Relaxed structures from a DFT study of interstitial Ni at the Ga core of the 90° Shockley partial in GaAs (F-43m)

They can include metastable forms and reference structures, such as a clean host or a free molecule. Learned potentials proposed many of the starting structures, and made any amorphous part.

The defect in the dipole's cell (As288Ga288Ni, charge +2), relaxed in r2SCAN:
577
Lattice="19.6274 -19.6999 0.0151 21.968 19.6999 -0.0305 0 0 16.0337" pbc="T T T"
As 15.681 -13.528 0.008
Ga 18.001 -12.706 0.009
As 10.98 -10.255 0.017
As 17.968 -10.246 0.009
As 24.881 -10.245 0.007
Ga 20.287 -9.433 0.008
As 20.32 -6.975 0.01
As 27.199 -6.99 0.007
Ga 22.638 -6.155 0.008
Ga 29.502 -6.198 0.024
Ga 15.694 -6.135 0.009
As 15.813 -3.674 0.013
As 22.759 -3.695 0.007
As 29.558 -3.742 0.016
Ga 18.179 -2.866 0.013
Ga 25.078 -2.863 0
As 3.402 -0.433 0.021
As 18.505 -0.42 0.031
Ga 20.839 0.421 0.003
As 35.449 2.828 0.001
As 21.143 2.868 0.007
As 14.366 3.014 0.005
Ga 23.476 3.705 0.001
Ga 37.759 3.714 -0.016
Ga 16.658 3.762 0.012
As 30.604 6.102 0.029
As 16.715 6.192 0.013
As 23.583 6.158 0.002
Ga 19.012 6.994 0.004
Ga 25.914 6.969 0.003
Ga 32.941 6.955 -0.003
As 12.134 9.414 -0.006
As 19.022 9.438 0.006
As 25.945 9.429 -0.003
Ga 14.431 10.21 0.031
Ga 28.27 10.246 0.005
Ga 21.32 10.261 -0.005
As 21.272 12.714 -0.011
As 28.238 12.71 -0.015
Ga 16.686 13.466 -0.008
Ga 23.573 13.532 -0.019
Ga 18.844 16.8 -0.024
Ga 30.59 3.617 0.085
As 14.401 12.647 0.073
Ga 31.869 -3.014 0.217
Ga 13.974 0.625 0.227
As 32.428 -0.625 0.724
Ga 11.675 0.635 1.097
As 34.721 -0.615 1.738
As 12.199 -3.523 1.885
Ga 24.323 0.426 1.939
As 10.983 2.919 1.893
Ga 6.538 3.728 1.929
Ga 8.697 7.014 1.936
As 16.987 -16.814 2.007
Ga 19.291 -15.983 2.01
As 19.172 -13.532 2.01
As 26.055 -13.531 1.993
Ga 14.471 -12.742 2.014
Ga 21.475 -12.713 2.007
As 14.464 -10.258 2.009
As 21.439 -10.26 2.008
As 28.309 -10.258 1.999
Ga 30.617 -9.501 2.006
Ga 9.815 -9.401 2.025
Ga 16.799 -9.431 2.015
Ga 23.741 -9.438 2.01
As 30.603 -7.078 2.013
As 16.836 -6.961 2.022
As 23.768 -6.986 2.01
As 9.821 -6.906 2.006
Ga 19.174 -6.153 2.016
Ga 26.07 -6.174 2.007
Ga 12.16 -6.031 1.959
As 4.982 -3.712 2.007
As 19.299 -3.692 2.024
As 26.162 -3.719 2.003
Ga 35.102 -3.034 2.008
Ga 7.296 -2.877 2.01
Ga 21.639 -2.861 2.008
Ga 28.466 -2.933 2.016
Ga 14.655 -2.808 1.997
As 28.787 -0.477 1.951
As 6.898 -0.435 2.049
As 21.965 -0.413 1.994
Ga 4.547 0.416 2.008
Ga 39.267 0.432 1.965
As 4.267 2.871 1.995
As 17.715 2.874 2.019
As 24.638 2.87 1.993
Ga 34.157 3.574 2.006
Ga 20.027 3.7 2.014
Ga 27.012 3.667 2
Ga 13.244 3.826 1.999
As 27.089 6.135 2.002
As 34.103 6.074 1.992
As 13.271 6.241 2.007
As 20.129 6.153 2.01
Ga 29.438 6.937 2.039
Ga 15.583 6.99 2.018
Ga 22.438 6.982 2.006
As 15.581 9.423 2.031
As 22.467 9.437 2.002
As 29.461 9.424 2.011
Ga 17.873 10.242 2.012
Ga 24.78 10.254 1.999
As 17.828 12.688 2.009
As 24.743 12.712 1.99
Ga 20.113 13.522 1.995
Ga 27.057 13.531 1.989
As 19.998 15.976 1.981
Ga 22.276 16.813 1.973
As 21.955 19.271 1.974
Ga 32.889 -6.298 2.119
As 15.137 -0.386 2.107
Ga 17.461 0.424 2.063
As 31.711 2.771 2.138
As 32.85 -3.869 2.242
Ga 31.032 0.397 2.454
As 11.505 -0.254 3.567
Ni 9.889 1.494 3.59
Ga 11.047 -2.726 3.92
As 38.072 -0.428 3.908
Ga 27.643 0.404 3.905
Ga 35.688 0.417 3.876
As 7.703 2.919 3.941
As 20.454 -16.824 4.01
Ga 22.743 -15.992 4.008
As 15.677 -13.54 4.012
As 22.624 -13.546 4.01
Ga 17.999 -12.715 4.011
Ga 24.914 -12.731 4.005
As 10.98 -10.265 4.022
As 17.97 -10.257 4.012
As 24.87 -10.286 4.01
Ga 27.159 -9.477 4.005
Ga 13.3 -9.389 4.003
Ga 20.289 -9.441 4.012
As 20.325 -6.984 4.013
As 27.157 -7.046 4.011
As 13.318 -6.893 3.981
Ga 29.465 -6.333 4.017
Ga 22.639 -6.158 4.011
Ga 8.652 -6.051 4.015
Ga 15.676 -6.108 4.023
As 29.456 -3.919 4.004
As 36.234 -3.764 4.032
As 22.757 -3.702 4.008
As 15.767 -3.638 4.035
As 8.629 -3.537 4.005
Ga 3.774 -2.898 4.007
Ga 25.071 -2.877 4.003
Ga 18.155 -2.85 4.024
As 3.437 -0.44 3.999
As 25.343 -0.425 3.978
Ga 1.117 0.42 3.988
Ga 20.863 0.422 4.029
As 28.151 2.826 4.027
As 14.293 2.923 4
As 21.156 2.87 4.012
As 35.419 2.859 3.994
Ga 16.612 3.707 4.02
Ga 23.491 3.701 4.001
Ga 37.757 3.702 3.973
Ga 9.969 3.911 4.03
As 16.687 6.156 4.024
As 23.596 6.16 4.005
As 9.862 6.294 3.959
Ga 32.941 6.94 4.006
Ga 12.173 7.045 4.014
Ga 18.992 6.969 4.013
Ga 25.927 6.979 4.003
As 19.013 9.419 4.012
As 25.964 9.447 4
As 12.135 9.463 4.017
Ga 14.449 10.208 4.045
Ga 21.311 10.25 4.007
Ga 28.294 10.28 4.007
As 21.267 12.704 4
As 28.287 12.763 3.991
Ga 16.689 13.487 4.021
Ga 23.567 13.523 3.993
As 23.446 15.979 3.98
Ga 18.848 16.82 3.978
As 18.503 -0.405 4.087
Ga 7.886 0.451 4.088
Ga 13.944 0.489 4.054
Ga 30.572 3.609 4.133
As 30.597 6.095 4.072
As 14.422 12.632 4.083
Ga 31.664 -3.042 4.246
As 31.148 -0.639 4.773
Ga 10.586 0.724 5.712
As 28.846 -0.625 5.764
As 34.773 -0.479 5.923
Ga 39.244 0.423 5.921
As 16.967 -16.821 6.01
Ga 19.279 -15.993 6.011
As 19.164 -13.539 6.017
As 26.071 -13.543 6.004
Ga 14.508 -12.699 6.015
Ga 21.47 -12.722 6.015
As 21.432 -10.268 6.017
As 14.483 -10.23 6.003
As 28.312 -10.248 6.012
Ga 30.615 -9.474 6.042
Ga 9.815 -9.406 6.026
Ga 16.814 -9.421 6.014
Ga 23.733 -9.449 6.011
As 16.85 -6.96 6.01
As 23.754 -7 6.016
As 30.602 -7.048 6.045
As 9.819 -6.911 6.021
Ga 19.185 -6.152 6.015
Ga 26.056 -6.204 6.016
Ga 12.159 -6.051 5.994
As 26.123 -3.759 6.015
As 4.987 -3.714 6.009
As 19.31 -3.697 6.013
As 12.199 -3.544 5.969
Ga 28.421 -3.028 5.989
Ga 7.3 -2.876 6.013
Ga 21.649 -2.866 6.013
Ga 35.075 -2.941 6.018
Ga 14.619 -2.771 6.049
As 21.979 -0.42 6.021
Ga 4.512 0.418 5.999
Ga 24.301 0.436 6.001
As 4.286 2.873 5.982
As 17.7 2.87 6.029
As 24.622 2.88 6.013
Ga 6.571 3.708 6.016
Ga 20.024 3.691 6.014
Ga 26.979 3.695 6.004
Ga 34.237 3.691 6.035
Ga 13.342 3.81 6.041
As 20.127 6.149 6.017
As 13.287 6.232 6.02
As 27.078 6.155 6.015
As 34.156 6.153 6.008
Ga 8.708 7.022 5.997
Ga 15.592 6.998 6.036
Ga 22.44 6.975 6.009
Ga 29.421 6.965 6.049
As 15.588 9.429 6.049
As 22.469 9.433 6.009
As 29.454 9.442 6.02
Ga 17.883 10.237 6.018
Ga 24.784 10.25 6.005
As 17.842 12.678 6.013
As 24.746 12.71 5.996
Ga 20.119 13.534 6.002
Ga 27.061 13.528 5.994
As 20.003 15.99 5.986
Ga 22.284 16.824 5.984
As 21.971 19.283 5.953
Ga 32.898 -6.285 6.098
As 6.835 -0.432 6.068
Ga 17.291 0.431 6.067
As 11.034 3.079 6.057
As 32.864 -3.854 6.175
As 14.859 -0.312 6.179
As 31.91 2.825 6.152
Ga 32.547 0.443 6.459
As 10.183 -0.431 7.789
Ga 10.835 -2.85 7.92
As 25.501 -0.424 7.942
Ga 27.896 0.416 7.9
Ga 35.927 0.394 7.877
As 20.455 -16.823 8.008
Ga 22.749 -15.996 8.007
As 15.682 -13.527 8.022
As 22.633 -13.543 8.013
Ga 18.002 -12.706 8.023
Ga 24.916 -12.698 8.003
As 10.98 -10.255 8.035
As 24.885 -10.252 8.01
As 17.968 -10.246 8.022
Ga 13.309 -9.412 8.008
Ga 20.288 -9.433 8.021
Ga 27.18 -9.43 8.017
As 20.321 -6.975 8.024
As 27.198 -6.986 8.023
As 13.344 -6.932 7.981
Ga 22.64 -6.156 8.022
Ga 29.502 -6.197 8.042
Ga 8.592 -6.142 8.032
Ga 15.695 -6.134 8.013
As 36.225 -3.788 8.005
As 8.505 -3.679 8.033
As 15.815 -3.673 8.004
As 22.759 -3.695 8.021
As 29.558 -3.742 8.033
Ga 3.806 -2.872 8.024
Ga 18.181 -2.864 8.016
Ga 25.079 -2.865 8.014
As 3.486 -0.414 8.046
As 18.51 -0.418 8.011
As 38.223 -0.434 7.957
Ga 1.125 0.42 8.006
Ga 20.842 0.423 7.999
As 35.449 2.829 8.017
As 7.666 2.898 8.024
As 21.145 2.87 8.021
As 28.187 2.854 7.985
Ga 23.478 3.707 8.015
Ga 37.76 3.715 7.998
Ga 16.68 3.768 8.046
As 30.603 6.102 8.047
As 16.726 6.2 8.039
As 23.585 6.161 8.019
As 9.849 6.257 8.002
Ga 12.155 7.016 8.027
Ga 19.021 7.001 8.025
Ga 25.915 6.972 8.02
Ga 32.939 6.955 8.014
As 12.139 9.436 8.02
As 19.031 9.445 8.026
As 25.947 9.433 8.015
Ga 28.272 10.25 8.026
Ga 21.327 10.269 8.014
As 21.282 12.723 8.007
As 28.243 12.716 8.008
Ga 16.69 13.472 8.011
Ga 23.584 13.542 8.003
As 23.471 15.999 7.989
Ga 18.847 16.802 7.993
Ga 7.901 0.438 8.084
As 14.401 3.013 8.06
Ga 30.589 3.617 8.103
Ga 9.885 3.845 8.061
Ga 14.439 10.223 8.055
As 14.405 12.657 8.092
Ga 31.868 -3.013 8.235
Ga 13.887 0.635 8.302
As 32.426 -0.624 8.741
Ga 11.674 0.632 9.397
As 34.72 -0.613 9.754
As 12.247 -3.581 9.882
As 16.992 -16.811 10.017
Ga 19.297 -15.981 10.017
As 19.175 -13.53 10.021
As 26.049 -13.498 10.007
Ga 14.472 -12.74 10.028
Ga 21.479 -12.714 10.019
As 14.464 -10.256 10.021
As 21.44 -10.26 10.021
As 28.304 -10.236 10.023
Ga 30.616 -9.492 10.033
Ga 9.816 -9.401 10.044
Ga 16.799 -9.429 10.028
Ga 23.743 -9.441 10.019
As 30.604 -7.07 10.034
As 16.834 -6.959 10.032
As 23.767 -6.988 10.023
As 9.827 -6.908 10.031
Ga 19.173 -6.151 10.028
Ga 26.069 -6.173 10.025
Ga 12.176 -6.067 9.963
As 5.02 -3.677 10.035
As 19.297 -3.69 10.033
As 26.16 -3.718 10.02
Ga 35.102 -3.031 10.025
Ga 21.637 -2.86 10.021
Ga 28.464 -2.932 10.034
Ga 14.689 -2.808 9.999
As 28.784 -0.476 9.969
As 21.963 -0.412 10
Ga 24.321 0.425 9.95
Ga 39.278 0.436 9.971
As 4.24 2.872 10.007
As 10.996 2.945 9.989
As 17.739 2.872 10.044
As 24.638 2.871 10.009
Ga 34.158 3.574 10.023
Ga 20.04 3.703 10.034
Ga 27.012 3.667 10.017
Ga 6.481 3.769 9.989
Ga 13.236 3.845 10.024
As 27.09 6.135 10.019
As 34.104 6.074 10.008
As 20.138 6.157 10.029
As 13.284 6.257 10.041
Ga 8.697 7.043 9.997
Ga 15.591 7.001 10.042
Ga 22.445 6.989 10.025
As 22.475 9.446 10.021
As 29.462 9.425 10.029
Ga 17.879 10.249 10.03
Ga 24.789 10.268 10.018
As 17.833 12.694 10.026
As 24.759 12.729 10.01
Ga 20.117 13.528 10.013
Ga 27.075 13.559 10.015
As 20.003 15.981 9.997
Ga 22.281 16.819 9.989
As 21.971 19.277 9.972
Ga 32.889 -6.293 10.139
Ga 7.337 -2.808 10.073
As 15.215 -0.396 10.077
Ga 4.637 0.425 10.06
Ga 17.507 0.418 10.054
Ga 29.437 6.937 10.057
As 15.588 9.432 10.052
As 7.017 -0.349 10.195
As 31.711 2.771 10.155
As 32.85 -3.865 10.26
Ga 31.029 0.397 10.472
As 11.78 -0.376 11.679
Ga 11.179 -2.764 11.933
As 38.076 -0.426 11.914
Ga 27.637 0.404 11.923
Ga 35.691 0.419 11.889
As 20.437 -16.823 12.025
Ga 22.722 -15.99 12.028
As 15.678 -13.535 12.028
As 22.617 -13.542 12.027
Ga 18.001 -12.713 12.026
Ga 24.903 -12.715 12.024
As 10.982 -10.268 12.04
As 17.969 -10.253 12.028
As 24.864 -10.273 12.028
Ga 27.154 -9.467 12.031
Ga 13.304 -9.393 12.021
Ga 20.289 -9.439 12.027
As 20.321 -6.981 12.029
As 27.154 -7.038 12.032
As 13.323 -6.903 12.002
Ga 29.463 -6.329 12.037
Ga 22.637 -6.159 12.027
Ga 15.679 -6.112 12.037
Ga 8.667 -6.017 12.037
As 29.455 -3.916 12.023
As 36.233 -3.764 12.047
As 22.752 -3.702 12.025
As 15.777 -3.644 12.049
As 8.694 -3.504 12.037
Ga 3.774 -2.884 12.024
Ga 18.161 -2.851 12.04
Ga 25.066 -2.877 12.02
As 3.431 -0.428 12.004
As 25.335 -0.423 11.995
Ga 1.116 0.423 11.993
Ga 20.879 0.421 12.043
As 28.149 2.825 12.044
As 14.304 2.877 11.999
As 21.165 2.871 12.032
As 35.423 2.861 12.009
As 7.579 3.004 12
Ga 16.6 3.694 12.035
Ga 23.495 3.703 12.02
Ga 37.762 3.706 11.988
Ga 9.856 3.824 11.992
As 16.691 6.146 12.04
As 9.852 6.248 11.979
As 23.601 6.163 12.022
Ga 32.942 6.939 12.022
Ga 12.142 7.034 12.037
Ga 18.992 6.967 12.03
Ga 25.93 6.984 12.02
As 19.014 9.417 12.029
As 12.132 9.456 12.037
As 25.97 9.454 12.017
Ga 21.312 10.251 12.024
Ga 28.3 10.292 12.024
As 21.269 12.706 12.016
As 28.303 12.778 12.011
Ga 16.688 13.487 12.037
Ga 23.569 13.529 12.01
As 23.448 15.983 11.996
Ga 18.847 16.822 11.992
As 18.53 -0.409 12.094
Ga 14.074 0.407 12.068
Ga 30.572 3.608 12.15
As 30.598 6.094 12.089
Ga 14.443 10.204 12.063
As 14.421 12.63 12.101
Ga 31.663 -3.04 12.264
Ga 8.063 0.614 12.268
As 31.147 -0.637 12.792
Ga 10.294 0.605 13.311
As 28.844 -0.623 13.782
As 34.776 -0.478 13.938
Ga 39.236 0.423 13.932
As 16.963 -16.821 14.029
Ga 19.275 -15.991 14.032
As 19.161 -13.537 14.035
As 26.044 -13.502 14.04
Ga 14.51 -12.697 14.035
Ga 21.467 -12.72 14.034
As 21.429 -10.266 14.036
As 28.308 -10.255 14.031
As 14.482 -10.226 14.027
Ga 9.816 -9.406 14.041
Ga 16.814 -9.419 14.033
Ga 23.731 -9.447 14.033
As 16.847 -6.957 14.033
As 23.752 -6.998 14.036
As 9.826 -6.913 14.036
Ga 19.183 -6.151 14.036
Ga 26.054 -6.201 14.037
Ga 12.169 -6.062 14.024
As 26.12 -3.756 14.034
As 4.987 -3.711 14.018
As 19.307 -3.694 14.037
As 12.224 -3.572 14.022
Ga 28.419 -3.026 14.007
Ga 21.646 -2.866 14.034
Ga 35.076 -2.941 14.034
Ga 7.289 -2.826 14.007
As 6.731 -0.413 14.05
As 21.973 -0.419 14.049
Ga 4.454 0.414 14.037
Ga 24.297 0.436 14.024
As 4.225 2.875 14.017
As 10.95 2.913 13.952
As 17.705 2.868 14.043
As 24.622 2.879 14.033
Ga 13.236 3.726 13.999
Ga 20.025 3.691 14.032
Ga 26.979 3.695 14.022
Ga 6.478 3.763 14.009
As 20.128 6.148 14.033
As 13.264 6.17 14.019
As 27.079 6.155 14.032
As 34.158 6.153 14.025
Ga 8.705 7.011 13.992
Ga 15.563 6.967 14.042
Ga 22.44 6.975 14.026
As 22.469 9.432 14.025
As 29.456 9.442 14.036
Ga 17.871 10.224 14.032
Ga 24.783 10.25 14.021
As 17.835 12.668 14.029
As 24.745 12.709 14.012
Ga 20.112 13.527 14.017
Ga 27.058 13.533 14.006
As 19.996 15.985 14.001
Ga 22.275 16.822 13.996
As 21.957 19.282 13.957
Ga 30.609 -9.476 14.056
As 30.601 -7.049 14.062
Ga 32.897 -6.286 14.114
Ga 14.638 -2.795 14.076
Ga 17.351 0.423 14.091
Ga 34.24 3.691 14.052
Ga 29.422 6.965 14.065
As 15.576 9.406 14.062
As 32.864 -3.854 14.192
As 14.965 -0.346 14.197
As 31.913 2.825 14.168
Ga 32.55 0.444 14.475
As 10.153 -0.418 15.596
Ga 10.805 -2.796 15.924
Ga 27.896 0.417 15.918
Ga 35.928 0.392 15.895
Ga 9.84 3.774 15.94
As 20.439 -16.824 16.039
Ga 22.73 -15.992 16.039
As 22.624 -13.539 16.039
Ga 24.906 -12.689 16.035
Ga 13.308 -9.407 16.037
Ga 27.18 -9.435 16.032
As 13.341 -6.925 16.02
Ga 8.587 -6.142 16.035
As 36.223 -3.793 16.021
As 8.495 -3.685 16.02
Ga 3.785 -2.885 16.027
As 25.501 -0.423 15.962
As 38.224 -0.436 15.975
Ga 1.072 0.415 16.028
Ga 7.879 0.389 16.022
As 7.62 2.859 15.976
As 28.188 2.855 16.003
As 9.847 6.202 15.987
Ga 12.143 6.988 16.014
As 23.454 15.988 16.001
